{"compound": "YLuAl2O6", "space_group": "P-3m1", "system": "+0.8% biaxial strain in the (0001) plane", "method": "MACE-MPA-0+D3(BJ) (machine-learned potential)", "energy relative to the unstrained cell [meV/atom]": 0.959, "mean in-plane stress, positive in tension [GPa]": 1.659}
{"compound": "hexagonal CsBa2PCl2", "space_group": "P-6m2", "method": "LDA", "mean electron effective mass [electron masses]": 0.42}
{"compound": "tetragonal Mg4STe3", "space_group": "P-4m2", "system": "(001) plane strained biaxially by -0.75%", "method": "PET-OMat-S (machine-learned potential)", "remark": "without LO-TO splitting", "highest zone-center phonon frequency [cm⁻¹]": 310}
{"compound": "orthorhombic SrZnOTe", "space_group": "Cmcm", "method": "SevenNet-l3i5 (machine-learned potential)", "formation energy [eV per atom]": -1.48}
{"compound": "K3SbAs2Cl2", "space_group": "Fmm2", "system": "at 3 GPa", "method": "PBE+D3(BJ)", "theoretical band gap [eV]": 0.00}
{"compound": "monoclinic ZrRu3Si2Ge2", "space_group": "Pm", "system": "constrained to the ZrPt3Si2Ge2 lattice", "method": "r²SCAN", "mean distance to the nearest neighbour [Å]": 2.494, "mean distance from the Ru site to its first shell of neighbours [Å]": 2.705}
{"compound": "Hf4S3Te3Se2", "system": "sheet, both in-plane lattice constants changed by +1%", "method": "HSE", "theoretical band gap [eV]": 0.39}
{"compound": "cubic MoPtSi (molybdenum platinum silicide)", "space_group": "F-43m", "method": "GGA-PBEsol", "theoretical band gap [eV]": 0.00}